tetragonal Pt<sub>2</sub>CaB<sub>2</sub>C in I4/mmm / DFT (r2SCAN) / quadrupole coupling size (B): 1.77 MHz / highest NQR line (B): 0.886 MHz / field gradient Vzz (C): -2.60 ×10²¹ V/m²
CeCl2F in C2/c, no. 15 / r²SCAN+U shifted to the HSE06 gap / onset of direct absorption at 1 per μm: 4.82 eV / computed onset above band gap: 0.08 eV / onset of direct absorption at 10 per μm: 6.97 eV / direct absorption at 589 nm: 0.00 per μm / efficiency of an ideal solar cell 0.5 μm thick by direct absorption: 0.0 %
tetragonal In<sub>8</sub>AuMg<sub>2</sub> in P4/mmm / DFT (r2SCAN) / field gradient Vzz (Au): 1.48 ×10²¹ V/m² / field gradient's asymmetry (Au): 0.00 / quadrupole coupling size (Au): 19.6 MHz / highest NQR line (Au): 9.80 MHz
triclinic TaTi<sub>2</sub> in P-1 / DFT (r2SCAN) / Curie Weiss temperature: -46 K
monoclinic IrRuLa<sub>4</sub> in C2/c, 193Ir Mössbauer spectroscopy / DFT (r2SCAN) / quadrupole splitting (Ir): 1.39 mm/s / field gradient Vzz (Ir): 8.02 ×10²¹ V/m² / field gradient's asymmetry (Ir): 0.90
tetragonal Cu<sub>2</sub>S in P4<sub>3</sub>2<sub>1</sub>2, positive charge carriers (holes) / HSE06 + spin-orbit coupling / Seebeck coefficient at 900 K (doping 1e+18 per cm³): 828 μV/K / Seebeck coefficient at 900 K (doping 1e+19 per cm³): 630 μV/K / Seebeck coefficient at 900 K (doping 1e+20 per cm³): 432 μV/K / Seebeck coefficient at 900 K (doping 1e+21 per cm³): 234 μV/K
NiSi2 on InAlAs2(001) / DFT (r2SCAN) / interface energy: 1.23 J/m²
BaSr3Ge2 in Pmc21, holes / r²SCAN + spin-orbit coupling (remark: The undoped crystal's own electrons and holes change the coefficient by 10 μV/K or more up to 10¹⁸ per cm³ at 600 K and up to 10¹⁹ at 900 K, and the second set's often at heavier doping and lower temperature too. Those values, of which some even have their sign reversed, hang on the gap, and on giving electrons and holes the same relaxation time. r2SCAN usually makes a gap too narrow. HSE06 gives these bands a gap of 0.54 eV) / highest power factor over relaxation time (900 K): 18 ×10¹⁰ W/(m K² s)
rhombohedral GaAu<sub>6</sub>Ba<sub>2</sub>Si<sub>2</sub> in R-3m, 197Au Mössbauer spectroscopy / DFT (r2SCAN) / quadrupole splitting (Au): -4.01 mm/s / field gradient Vzz (Au): -37.5 ×10²¹ V/m² / field gradient's asymmetry (Au): 0.21
monoclinic C<sub>5</sub>H<sub>11</sub>GdO<sub>8</sub> in P2<sub>1</sub>/m / r²SCAN + spin-orbit coupling / magnetic anisotropy constant: 0.056 MJ/m³ / magnetic anisotropy energy: 0.082 meV per magnetic atom
rhombohedral CrCo<sub>2</sub>Te<sub>6</sub> in R3 / DFT (r2SCAN) / elastic constant (C15): 0.6 GPa
chalcopyrite AlAgTe<sub>2</sub>, manganese incorporated on the aluminum sublattice, in the growth that favours it most / r²SCAN+rVV10 with HSE06 band edges (remark: further charges may be stable) / formation energy with Fermi level at valence band top (charge -1): 1.03 eV
tetragonal CrTi<sub>4</sub>Sb<sub>2</sub> in I4/mcm / r²SCAN + spin-orbit coupling / magnetic anisotropy constant: 0.030 MJ/m³ / magnetic anisotropy energy: 0.025 meV per magnetic atom
tetragonal Rh<sub>4</sub>NiCa<sub>2</sub>As<sub>3</sub> in P-4m2 / r²SCAN + spin-orbit coupling / magnetic anisotropy constant: -0.27 MJ/m³ / magnetic anisotropy energy: -0.29 meV per magnetic atom
orthorhombic Zn<sub>3</sub>MgO<sub>4</sub> in Pmn2<sub>1</sub>, native zinc interstitial, in the growth that favours it most / r²SCAN with HSE06 band edges (remark: further charges may be stable) / formation energy with Fermi level in mid gap: 0.96 eV
rhombohedral WIn<sub>6</sub>O<sub>12</sub> in R-3, tungsten vacancy, in the growth that favours it most / r²SCAN with HSE06 band edges / formation energy with Fermi level at valence band top (charge +4): 1.63 eV / formation energy with Fermi level at valence band top (charge +3): 3.04 eV / formation energy with Fermi level at valence band top (charge +2): 4.84 eV / formation energy with Fermi level at valence band top (charge +1): 6.72 eV / formation energy with Fermi level at valence band top (charge -1): 10.14 eV / formation energy with Fermi level at valence band top (charge -2): 12.53 eV